Computed values

AuCuSn2 (space group P-3m1) / GGA-PBE / electronic density of states near the Fermi level (within about 0.2 eV): 0.340 states/eV per atom / mean magnitude of the group velocity on the Fermi surface: 11.04 10⁵ m/s
ordered Hf1.5Zr0.5N (space group Amm2), uniaxially strained by +2.4% along [001] / GGA-PBE / electronic density of states near the Fermi level (within about 0.2 eV): 0.434 states/eV per atom
V3Te2Se (space group P-6m2) / GGA-PBE / electronic density of states near the Fermi level (within about 0.2 eV): 0.911 states/eV per atom / spin polarisation of the electronic states near the Fermi level: 39.62 % / largest atomic spin magnetic moment: 2.227 μ_B
Ag2Se (space group Cmce), in the Ag2Te lattice / rev-vdW-DF2 / electronic density of states near the Fermi level (within about 0.2 eV): 0.078 states/eV per atom
TiTaCN (space group P3m1) / GGA-PBE / electronic density of states near the Fermi level (within about 0.2 eV): 0.763 states/eV per atom / mean magnitude of the group velocity on the Fermi surface: 2.519 10⁵ m/s
AlCu (space group P4/mmm), +2.25% biaxial strain in the (001) plane, other dimensions held / GGA-PBEsol / electronic density of states near the Fermi level (within about 0.2 eV): 0.325 states/eV per atom / mean magnitude of the group velocity on the Fermi surface: 9.318 10⁵ m/s / mean in-plane stress (negative in compression): 5.618 GPa
MnTe (space group P63/mmc), -1% biaxial strain in the (0001) plane / r²SCAN (remark: doubtful) / electronic density of states near the Fermi level (within about 0.2 eV): 0.038 states/eV per atom
TaSi2 (space group I4/mmm) / GGA-PBEsol / electronic density of states near the Fermi level (within about 0.2 eV): 0.274 states/eV per atom / mean magnitude of the group velocity on the Fermi surface: 7.687 10⁵ m/s